Q: What does r²SCAN give for an In atom (bonded to 5 O; 3.10 Å from the defect) at interstitial H (charge -1; as a hydroxyl; nearest metals In at 2.6 Å, In at 2.7 Å, In at 2.8 Å, In at 2.8 Å and In at 3.1 Å) in a-In2O3 (remark: such values missed their lab check, which had only other elements; a learned potential made the glass; it may ionize in a larger cell; metals trap two of the electrons, and in HSE06 such forms are almost never as stable as charge +1; includes a lasting rearrangement of the glass)?
A: The QCC C_Q for In-115 is -81 MHz and the quadrupolar asymmetry parameter ηQ is 0.59.

Q: What does r²SCAN give for interstitial H next to C on the O site (H_i–C_O) in ferroelectric orthorhombic HfO2 (charge -3, at a 4-fold site of O, C1 symmetry, local vibrational mode: the 4th highest of 4) (remark: its lab check passed, but had no case like this)?
A: The ¹²C→¹³C isotope shift of the harmonic frequency for the defect's C atom is -25.1 cm⁻¹.

Q: What does HSE06 give for a Y atom (bonded to 8 O at 2.11 to 2.94 Å; 0.5 Å into the amorphous Y2O3 from the interface) in a stack of amorphous Y2O3 film on amorphous SiO2 (remark: one small model of the interface)?
A: The IAO partial charge on Y in the ground state is 1.29 e.

Q: What does LAK + Boltzmann transport with a constant mean free path give for PtSb2Zr6 in P-62m, no. 189 (r2SCAN-relaxed structure) (remark: the same calculation in r2SCAN missed its lab check; so anisotropic that a polycrystal's value can lie far from the mean)?
A: The Hall carrier density at 295 K from the absolute value of the average Hall coefficient is 0.585 ×10²² cm⁻³.

Q: What does HSE06 on r2SCAN geometries give for a Zn atom (bonded to 3 O and 1 H; to 4 O without the defect; 1.71 Å from the defect) at an O vacancy holding one H (charge +1; as H on metal; the missing O was bonded to 2 In and 2 Zn; nearest metals Zn at 1.8 Å, Zn at 1.8 Å, In at 2.6 Å, In at 2.7 Å and Ga at 2.8 Å) in a-InGaZnO4 (cooling rate 270 K/ps) (remark: such values missed their lab check; a learned potential made the glass)?
A: The ⁶⁷Zn quadrupole coupling constant (C_Q) is 36.1 MHz.

Task: estimate the ωB97M-V//ωB97X-D3(BJ) result for dissociative electron ionisation of isolated HfCl3(NSi2H6) (products: HfCl3, rearranged NSi2H6⁺, 2 e⁻) (remark: not checked against measurements).
Answer: reaction threshold energy from thermochemistry at 0 K 10.75 eV

Task: estimate the optB88-vdW//rev-vdW-DF2 result for the H-transfer step from adsorbed CH3C(O)CHC(CH2)O to the Mo(111) surface, CH3C(O)CHC(CH2)O* → CH2C(O)CHC(CH2)O* + H* (remark: not checked against measurements).
Answer: ΔE of reaction with adsorbates at infinite separation -0.30 eV

Task: estimate the CCSD(T)//ωB97X-D3(BJ) result for the gas-phase dissociative electron attachment e⁻ + HfOBr2 → HfBr2 + O⁻ (remark: not checked against measurements).
Answer: reaction threshold energy from thermochemistry at 0 K 5.94 eV

Q: What does PBEsol on HSE06 geometries give for Ga on Si's site in α-quartz SiO2 in P3221 (charge 0, spin 1/2, about C1 symmetry, nucleus: Si with 4 O at 1.60 to 1.63 Å, 3.53 Å from the atom with the most spin) (remark: HSE06, which gave the structure, may spread the hole too far)?
A: The net unpaired spin inside the atomic Voronoi polyhedron is 0.000 electrons.

Task: estimate the r2SCAN+rVV10//rev-vdW-DF2 result for the reaction Ru(acac)2(CO)2(g) + 6 Zn(C2H5)2(g) → Ru(s) + 6 Zn(g) + 15 C2H4(g) + 6 CO(g) + 7 H2(g) (acac: acetylacetonate) (remark: this method missed its lab check, putting depositions too far uphill).
Answer: ΔEel for the reaction 26.19 eV, free energy of reaction, ΔGr, at 200 °C and a partial pressure of 1 bar for each gas 6.33 eV, free energy of reaction, ΔGr, at 300 °C and a partial pressure of 1 bar for each gas 2.72 eV and free energy of reaction, ΔGr, at 400 °C and a partial pressure of 1 bar for each gas -0.86 eV

Task: estimate the PBE0-D3(BJ)/SMD//B3LYP-D4 result for the cleavage of the Si-N bond in Si(NH2)2F-NH2 (a Si3N4 model cluster) by aqueous F⁻ (3 additional explicit H₂O, etchant at 1 mol L⁻¹, associative reaction path) (remark: this method missed its lab check).
Answer: ΔG(TS3, Si–F formation) vs. separated reactants at 25 °C 81.0 kJ/mol, ΔG for forming the fourth intermediate, an adduct, from the isolated reactants at 25 °C 37.5 kJ/mol, ΔG(isolated reactants → Si–N cleavage TS4) at 25 °C 45.0 kJ/mol and ΔG(separated reactants → product complex) at 25 °C -22.6 kJ/mol

Task: estimate the ωB97M-V without VV10//ωB97X-D3(BJ) result for gaseous GaMe2(GeH3) (name: (germyl)dimethylgallium) (remark: not checked against measurements).
Answer: isotropic static electronic polarizability 13.9 Å3

Task: estimate the r2SCAN+rVV10 result for the etch step *ZrF5 + HF(g) → *ZrF5-F + H (on 1 O) (HF splitting its H-F bond) on fluorinated monoclinic ZrO2(-111), with 18.0 F per nm² (cell area 1.33 nm²) (remark: a surface atom is also pulled from its site; the surface is metastable, as it has a lower form).
Answer: ΔE_ZPE for forming the product from the separated reactants 0.13 eV

Task: estimate the PBEsol on r2SCAN+rVV10 geometries result for perovskite-type SrTiO3 in which zirconium replaces 5 of the titanium atoms in 8 formula units (one SQS supercell relaxed to zero stress, P1 symmetry, pseudocubic a ≤ b ≤ c) (remark: this method missed its lab check).
Answer: ε∞,aa 5.01, optical dielectric constant along the b axis 5.02 and high-frequency relative permittivity parallel to the c axis 5.14

Q: What does r²SCAN give for an O atom (bonded to 2 In and 1 Ga; 3.77 Å from the defect) at an O vacancy holding one H (charge +1; as H on metal; the missing O was bonded to 2 In and 1 Ga; nearest metals Ga at 1.9 Å, In at 2.0 Å, In at 2.1 Å, Ga at 3.4 Å and In at 3.6 Å) in a-InGaO (In:Ga = 2:1) (remark: such values missed their lab check; a learned potential made the glass)?
A: The ¹⁷O NMR quadrupolar coupling parameter C_Q is 5.67 MHz and the quadrupolar asymmetry parameter ηQ is 0.71.

Task: estimate the scalar-relativistic CCSD(T) result for an isolated neutral Be–Ge atom pair (lowest-energy electronic solution found, vs. two non-interacting atoms) (remark: not checked against measurements; less sure, as one determinant describes the pair poorly).
Answer: pair interaction energy at an interatomic distance of 2 Å -0.984 eV

Q: What does scalar-relativistic PBE0 give for an isolated neutral Cr–Au atom pair (lowest-energy electronic solution found, vs. two non-interacting atoms) (remark: not checked against measurements)?
A: The pair interaction energy at an interatomic distance of 2.2 Å is -1.496 eV.

Task: estimate the HSE06-D3//r2SCAN+rVV10 result for GeH4 on an a-Al2O3 surface with an OH density of 7.2 nm⁻² (adsorbed without dissociation, 0.90/nm²) (remark: not checked against measurements; one small patch, and a learned potential made the glass; the surface is metastable, as it has a lower form).
Answer: energy of adsorption, negative when adsorption is favorable -0.47 eV

Task: estimate the r2SCAN-D4//ωB97X-D3(BJ) result for the gas-phase ion-pair formation e⁻ + As(SH) → As⁺ + SH⁻ + e⁻ (remark: not checked against measurements; an atom's spin-orbit lowering may be too small).
Answer: reaction threshold energy from thermochemistry at 0 K 10.37 eV

Task: estimate the scalar-relativistic MP2 result for an isolated neutral Os–Bi atom pair (lowest electronic state obtained, classical binary collision, repulsive part of the potential only, energy in the centre-of-mass frame) (remark: not checked against measurements; less sure, as one determinant describes the pair poorly).
Answer: cross section for momentum transfer at an energy of 100 eV 6.10 Å² and cross section for momentum transfer at an energy of 300 eV 4.06 Å²

Task: estimate the ωB97M-V//PBE0-D3(BJ) result for the gas-phase reaction ZnMe(CH2Ph) → ZnMe + CH2Ph (remark: this method missed its lab check).
Answer: enthalpy of bond dissociation at 298 K 253.7 kJ/mol, reaction free energy at 298 K and 1 bar 209 kJ/mol, reaction free energy at 500 K and 1 bar 176 kJ/mol and reaction free energy at 700 K and 1 bar 143 kJ/mol

Task: estimate the HSE06 result for H_i near the SiO2/4H-SiC interface on the polar c-plane faces (1.1 Å into the amorphous SiO2 from interface 2, the C face, (000-1), of 4H-SiC against SiO2, bonded to 1 O at charge +1, bonded to 1 O at charge -1) (remark: one site in one model; this method missed its lab check).
Answer: C-13 isotropic hyperfine constant (A_iso) on the maximum-spin atom, charge state 0 106.2 MHz

Task: estimate the PBEsol ΔSCF on r2SCAN+rVV10 geometries result for a C atom (bonded to 2 O and C) of intact adsorbed acetic acid on bare GaAs(110) (coverage 0.74 per nm²) (remark: its lab check passed, but had no case like this; less sure, as electrons probably drifted into a level that the hole pulls down).
Answer: C 1s XPS binding energy referred to the vacuum level of the surface before adsorption and calibrated to a single measured peak 293.36 eV

Task: estimate the ωB97M-V//ωB97X-D3(BJ) result for the gas-phase dissociation HfF4(NMe3) → HfF3(NMe3) + F (remark: not checked against measurements).
Answer: ΔE_diss(0 K) 7.09 eV

Q: What does harmonic transition-state theory on rev-vdW-DF2 give for MoI4* + H* → MoI3* + HI* on Si-terminated Mo3Si(110) (remark: this method missed its lab check on barriers; the barrier may be too low, as DFT didn't follow the whole path)?
A: The log10 of the forward reaction rate per site in s⁻¹ at unit coverages and 200 °C is -1.6, the log10 of the forward reaction rate per site in s⁻¹ at unit coverages and 300 °C is 1.3, the log10 of the forward reaction rate per site in s⁻¹ at unit coverages and 400 °C is 3.3 and the log10 of the reverse rate constant in s⁻¹ at 300 °C, per site at unit coverages is 0.8.

Q: What does rev-vdW-DF2 give for an ordered monolayer of the phosphonic acid C8H19O3P (R-PO(OH)2 → RPO3H* + H*, R = octyl, H* on a surface anion) on pristine anatase TiO2(101) (5.17 × 10¹⁴ molecules/cm², 2 per cell) (remark: this kind of calculation missed its lab check; protons moved, so the layer isn't quite the equation's product)?
A: The monolayer thickness (top atom of the uncoated surface to top atom of the molecules, excluding H) is 12.2 Å.

Q: What does TASK on r2SCAN+rVV10 geometries give for a wurtzite AlN(0001) film sandwiched between Ti-terminated TiN(111) electrodes under short-circuit conditions (sharp-interface monodomain model, 12 cation planes, TiN (NaCl prototype, Fm-3m) strained to the film's in-plane cell) (remark: not checked against measurements; sensitive to spin)?
A: The out-of-plane electric field in the film (negative when opposite to the polarization) is 1.9 MV/cm.

Task: estimate the r2SCAN on HSE06 geometries result for Ge on N's site in wurtzite GaN in P63mc (charge +1, spin 1, about C3v symmetry, nucleus: Ga with 4 N at 1.94 to 1.96 Å, 3.75 Å from the atom with the most spin, mean of 3 alike) (remark: the isotropic part lacks core polarization; in a test radical the isotropic part was over 25% off the all-electron value).
Answer: ⁶⁹Ga isotropic hyperfine coupling -9.66 MHz and anisotropic part (A∥ − a_iso)/2 of the ⁶⁹Ga hyperfine interaction 0.28 MHz

Task: estimate the a collision-limit estimate on r2SCAN-D4//PBE0-D3(BJ) with Lindemann falloff result for the gas-phase reaction Hf(N(CH3)2)4 → Hf(N(CH3)2)3 + N(CH3)2 (remark: not checked against measurements).
Answer: log₁₀ kub (s⁻¹), upper bound at T = 300 °C and p(N2) = 100 Pa -13.4

Q: What does a collision-limit estimate on PBE0-D3(BJ) give for the gas-phase reaction GaMe2(SiCl3) → GaMe2 + SiCl3 (remark: not checked against measurements)?
A: The log10 k∞ (s⁻¹), upper bound, 200 °C is -14.2, the log10 k∞ (s⁻¹), upper bound, 300 °C is -8.5 and the log10 k∞ (s⁻¹), upper bound, 400 °C is -4.6.

Task: estimate the rev-vdW-DF2 result for a 180°-twisted (antiparallel) SnSe2 bilayer whose stacking slides from AbC AcB to AbC BaC (+2% equibiaxial strain, bottom-up stacking notation, uppercase anions) (remark: not checked against measurements; sensitive to the choice of valence shells).
Answer: energy per unit length of a shear soliton (FK model) 0.823 eV/nm, EDW (tensile wall, FK model) 1.312 eV/nm and tensile domain wall width (Frenkel-Kontorova model) 4.20 nm

Q: What does r²SCAN give for the C40 TaSi2(0001) / 7 atomic planes of Ta-terminated rock-salt TaN(111) / C40 TaSi2(0001) junction (written from the bottom layer up, lattice-matched with 3:7:3 surface cells, strains up to 0.4%, close-packed rows misoriented by 17° at the lower interface and 17° at the upper) (remark: an idealized interface)?
A: The interlayer distance between TaN and the upper TaSi2 is 2.28 Å, the nearest-neighbour N–Si spacing (minimum) between the TaN and the overlying TaSi2 is 3.47 Å, the nearest-neighbour N–Ta spacing (minimum) between the TaN and the overlying TaSi2 is 3.75 Å, the nearest-neighbour Ta–Si spacing (minimum) between the TaN and the overlying TaSi2 is 2.48 Å and the shortest Ta-Ta distance (between the TaN and the upper TaSi2) is 2.71 Å.